Simulation summary

With MACE-MPA-0 (machine-learned potential), we obtain for Ba substituting for Y (site 1 of 2) in Y6PAs5 (space group C2/m) (1 in 18) a substitution energy of 2.32 eV.